Simulation summary

Task: estimate the transition-state theory on HSE06-D3(BJ)//r2SCAN+rVV10 result for the reaction [C5H7O2]* + MoO2Cl2 → Cl* + [C5H7O2]MoO2Cl at a full inhibitor layer of acetylacetone (enol) (bound by Hacac + NH2* → C5H7O2* + NH3; 3.4 per nm²) on a-Si₃N₄ surface bearing 4.3 NH₂ groups and 4.3 NH groups per nm² (1.16 nm² supercell, gas pressure 10 Pa) (remark: not checked against measurements; a higher saddle may lie on the way; its edge-sharing tetrahedra may be unusually reactive; one patch of a glass that a learned potential made; the slab has a lower form; with estimated vibrations).
Answer: Arrhenius activation energy E_a with the adsorbed state as initial state, T = 400 °C 3.62 eV, log10 of the rate constant from the adsorbed state in s⁻¹ at 400 °C -13.9, log10 of the backward rate constant (s⁻¹) at 400 °C -6.4 and log10 of the reaction probability per surface collision at 400 °C -24.8

Q: What does transition-state theory on r2SCAN+rVV10 give for the reaction [I]* + HfCl4 → Cl* + [I]HfCl3* at a full inhibitor layer of iodoethane (bound by EtI → C2H4* + I* + ½ H2; 2.7 per nm²), less one molecule per cell, on W (110), bare (1.48 nm² supercell, gas pressure 10 Pa) (remark: not checked against measurements; the reference layer relaxed to a lower form; with estimated vibrations)?
A: The Arrhenius activation energy E_a with the adsorbed state as initial state, T = 250 °C is 0.53 eV, the log₁₀ of the Arrhenius prefactor for the surface reaction starting from the adsorbed state, in s⁻¹, at 250 °C is 13.1, the log10 of the rate constant from the adsorbed state in s⁻¹ at 250 °C is 8.0, the log10 of the backward rate constant (s⁻¹) at 250 °C is 5.1 and the log10 of the site-normalised forward rate (s⁻¹) at 250 °C, reverse step neglected is 4.1.

Q: What does transition-state theory on rev-vdW-DF2//r2SCAN+rVV10 give for the reaction Hf(NMe2)4 → C8H23HfN4* + H* (by C-H scission; Hf(NMe2)4 = tetrakis(dimethylamido)hafnium) at a full inhibitor layer of methanethiol (bound by MeSH → CH3S* + ½ H2; 6.3 per nm²) on Ru (0001), bare (1.57 nm² supercell, gas pressure 10 Pa) (remark: not checked against measurements; with estimated vibrations)?
A: The Arrhenius activation energy E_a with the adsorbed state as initial state, T = 250 °C is 1.88 eV, the log10 of the rate constant from the adsorbed state in s⁻¹ at 250 °C is -9.5, the log10 of the backward rate constant (s⁻¹) at 250 °C is 6.3 and the log10 of the reaction probability per surface collision at 250 °C is -24.1.

Task: estimate the transition-state theory on ωB97M-V//r2SCAN+rVV10 result for the reaction Mo(C6H6)(C6H6·H)* + H2 → MoH(C6H6)(C6H6·H)* + H* (with that H on an atom that held the fragment, and then MoC12H14 leaves to the gas) on amorphous SiO2 with 4.1 OH per nm², carrying the product of O-H* + Mo(C6H6)2 → O-Mo(C6H6)(C6H6·H)* (1.45 nm² supercell, gas pressure 10 Pa) (remark: not checked against measurements; a lower path may exist; one patch of a glass that a learned potential made; the precursor's own reaction is doubtful; the slab has a lower form; with estimated vibrations).
Answer: Arrhenius activation energy E_a with the adsorbed state as initial state, T = 250 °C 0.68 eV, log10 of the rate constant from the adsorbed state in s⁻¹ at 250 °C 5.2, log10 of the backward rate constant (s⁻¹) at 250 °C 6.9 and log10 of the reaction probability per surface collision at 250 °C -8.7

Task: estimate the transition-state theory on HSE06-D3(BJ)//r2SCAN+rVV10 result for the reaction Si-H* + HfCl4 → Si-Cl* + HfHCl3 on SiC (4H polytype, (0001) surface, one H bound to each top Si) (0.98 nm² supercell, gas pressure 10 Pa) (remark: r2SCAN+rVV10 missed its lab check on sticking probabilities; on the hexagonally stacked one of this polytype's two terraces).
Answer: Arrhenius activation energy E_a with the adsorbed state as initial state, T = 250 °C 1.43 eV, log10 of the rate constant from the adsorbed state in s⁻¹ at 250 °C -2.0 and log10 of the reaction probability per surface collision at 250 °C -14.1

Q: What does transition-state theory on r2SCAN+rVV10 give for the reaction Ru(tmm)(CO)3 → Ru(tmm)(CO)2* + CO (Ru(tmm)(CO)3 = tricarbonyl(trimethylenemethane)ruthenium) on amorphous HfO₂ with 6.7 OH/nm² (1.19 nm² supercell, gas pressure 10 Pa) (remark: this method missed its lab check on sticking probabilities; one patch of a glass that a learned potential made; with estimated vibrations)?
A: The Arrhenius activation energy E_a with the adsorbed state as initial state, T = 250 °C is 1.55 eV, the log₁₀ of the Arrhenius prefactor for the surface reaction starting from the adsorbed state, in s⁻¹, at 250 °C is 12.7, the log10 of the rate constant from the adsorbed state in s⁻¹ at 250 °C is -2.3, the log10 of the backward rate constant (s⁻¹) at 250 °C is 8.6 and the log10 of the reaction probability per surface collision at 250 °C is -12.1.

Task: estimate the transition-state theory on rev-vdW-DF2//r2SCAN+rVV10 result for the reaction MoCl5 → MoCl4* + Cl* at a full inhibitor layer of trichloro(propyl)silane (bound by Si(nPr)Cl3 → SiC3H7Cl2* + Cl*; 1.7 per nm²), less one molecule per cell, on bare TiN(100) (1.78 nm² cell, gas at 10 Pa) (remark: not checked against measurements; an unconfirmed saddle; its electronic state is in doubt; with estimated vibrations).
Answer: Arrhenius activation energy E_a with the adsorbed state as initial state, T = 400 °C 0.98 eV, log10 of the rate constant from the adsorbed state in s⁻¹ at 400 °C 5.8, log10 of the backward rate constant (s⁻¹) at 400 °C 6.0 and log10 of the site-normalised forward rate (s⁻¹) at 400 °C, reverse step neglected 4.1

Q: What does transition-state theory on r2SCAN+rVV10 give for the reaction [CHO2]* + Mo(CO)6 → [CHO2]Mo(CO)5* + CO at a full inhibitor layer of HCOOH (bound by HCOOH + OH* → CHO2* + H2O; 4.5 per nm²) on amorphous Al2O3 with 7.2 OH per nm² (1.11 nm² cell, gas at 10 Pa) (remark: not checked against measurements; one patch of a glass that a learned potential made; the slab has a lower form; with estimated vibrations)?
A: The Arrhenius activation energy E_a with the adsorbed state as initial state, T = 250 °C is 1.31 eV, the log₁₀ of the Arrhenius prefactor for the surface reaction starting from the adsorbed state, in s⁻¹, at 250 °C is 12.7, the log10 of the rate constant from the adsorbed state in s⁻¹ at 250 °C is 0.1, the log10 of the backward rate constant (s⁻¹) at 250 °C is 7.4 and the log10 of the reaction probability per surface collision at 250 °C is -11.7.

Task: estimate the transition-state theory on HSE06-D3(BJ)//r2SCAN+rVV10 result for the reaction O-H* + Ru(EtCp)2 → O-Ru(EtCp)* + EtCpH (Ru(EtCp)2 = bis(ethylcyclopentadienyl)ruthenium) at a full inhibitor layer of pyridine (bound by pyridine + H* → C5H6N*; 1.4 per nm²), less one molecule per cell, on amorphous TiO2 with 4.1 OH per nm² (1.46 nm² cell, gas at 10 Pa) (remark: not checked against measurements; one patch of a glass that a learned potential made; with estimated vibrations).
Answer: Arrhenius activation energy E_a with the adsorbed state as initial state, T = 250 °C 1.91 eV, log10 of the rate constant from the adsorbed state in s⁻¹ at 250 °C -5.4, log10 of the backward rate constant (s⁻¹) at 250 °C 8.0, −k_B d ln k_des/d(1/T) of the gaseous product at 250 °C 0.84 eV, lg(k_des/s⁻¹) for gaseous product desorption, T = 250 °C 10.2 and log10 of the reaction probability per surface collision at 250 °C -13.8

Task: estimate the transition-state theory on ωB97M-V//r2SCAN+rVV10 result for the reaction O-H* + MoO2Cl2 → O-MoO2Cl* + HCl at a full inhibitor layer of (dimethylamino)trimethylsilane (bound by SiMe3(NMe2) + H* → SiC3H9* + C2H7N; 3.9 per nm²) on amorphous Ta₂O₅ with 4.7 OH/nm² (1.27 nm² supercell, gas pressure 10 Pa) (remark: not checked against measurements; from a constrained structure, not a true saddle; one patch of a glass that a learned potential made; the constraint may raise the top; the slab has a lower form; the true top may be higher; with estimated vibrations).
Answer: Arrhenius activation energy E_a with the adsorbed state as initial state, T = 400 °C 2.27 eV, log10 of the rate constant from the adsorbed state in s⁻¹ at 400 °C -6.2 and log10 of the reaction probability per surface collision at 400 °C -20.4

Task: estimate the transition-state theory on HSE06-D3(BJ)//r2SCAN+rVV10 result for the reaction [C5H7O2]* + HfCl4 → Cl* + [C5H7O2]HfCl3* at a full inhibitor layer of acetylacetone (enol) (bound by Hacac + OH* → C5H7O2* + H2O; 2.8 per nm²) on OH-terminated wz-CoO(0001), 5.7 bridge-bonded OH per nm², a model for cobalt's native oxide (1.40 nm² supercell, gas pressure 10 Pa) (remark: not checked against measurements; from a constrained structure, not a true saddle; with estimated vibrations).
Answer: Arrhenius activation energy E_a with the adsorbed state as initial state, T = 250 °C 0.63 eV, log10 of the rate constant from the adsorbed state in s⁻¹ at 250 °C 7.0 and log10 of the reaction probability per surface collision at 250 °C 0.0

Task: estimate the transition-state theory on optB88-vdW//r2SCAN+rVV10 result for the reaction Si(nPr)(OMe)3 → C6H15O3Si* + H* (by C-H scission; Si(nPr)(OMe)3 = trimethoxy(propyl)silane) on Pt (111), bare (1.07 nm² supercell, gas pressure 10 Pa) (remark: r2SCAN+rVV10 missed its lab check on sticking probabilities; its electronic state is in doubt; with estimated vibrations).
Answer: Arrhenius activation energy E_a with the adsorbed state as initial state, T = 250 °C 0.83 eV, log10 of the rate constant from the adsorbed state in s⁻¹ at 250 °C 4.7, log10 of the backward rate constant (s⁻¹) at 250 °C 5.7 and log10 of the reaction probability per surface collision at 250 °C -3.3

Task: estimate the transition-state theory on rev-vdW-DF2//r2SCAN+rVV10 result for the reaction O-H* + Ru(EtCp)2 → O-Ru(EtCp)* + EtCpH (Ru(EtCp)2 = bis(ethylcyclopentadienyl)ruthenium) on amorphous WO3 with 4.1 OH per nm² (a model of tungsten's native oxide) (1.46 nm² cell, gas at 10 Pa) (remark: this method missed its lab check on sticking probabilities; a lower path may exist; one patch of a glass that a learned potential made).
Answer: Arrhenius activation energy E_a with the adsorbed state as initial state, T = 250 °C 0.96 eV, log10 of the rate constant from the adsorbed state in s⁻¹ at 250 °C 3.5, log10 of the backward rate constant (s⁻¹) at 250 °C 11.3 and log10 of the reaction probability per surface collision at 250 °C -8.1

Q: What does transition-state theory on optB88-vdW//r2SCAN+rVV10 give for the reaction HfCpCl3 → Hf(C5H5)Cl2* + Cl* (HfCpCl3 = trichloro(cyclopentadienyl)hafnium) on hydroxylated monoclinic ZrO2(-111), with 4.5 bridging OH per nm² (1.33 nm² cell, gas at 10 Pa) (remark: r2SCAN+rVV10 missed its lab check on sticking probabilities; includes a rearrangement of the surface)?
A: The Arrhenius activation energy E_a with the adsorbed state as initial state, T = 250 °C is 0.76 eV, the log10 of the rate constant from the adsorbed state in s⁻¹ at 250 °C is 5.0 and the log10 of the site-normalised forward rate (s⁻¹) at 250 °C, reverse step neglected is 4.0.

Q: What does transition-state theory on optB88-vdW//r2SCAN+rVV10 give for the reaction Ru(tmm)(CO)3 → Ru(CO)3* + tmm* (Ru(tmm)(CO)3 = tricarbonyl(trimethylenemethane)ruthenium) at a full inhibitor layer of 2,2,6,6-tetramethyl-3,5-heptanedione (enol) (bound by Hthd → C11H19O2* + ½ H2; 1.3 per nm²) on bare Cu(111) (1.48 nm² cell, gas at 10 Pa) (remark: not checked against measurements; from a constrained structure, not a true saddle; the inhibitors move aside, over an unknown barrier; the top may be a constrained point on the way into the layer; with estimated vibrations)?
A: The Arrhenius activation energy E_a with the adsorbed state as initial state, T = 250 °C is 1.03 eV, the log10 of the rate constant from the adsorbed state in s⁻¹ at 250 °C is 3.1, the log10 of the backward rate constant (s⁻¹) at 250 °C is -2.1 and the log10 of the reaction probability per surface collision at 250 °C is -11.7.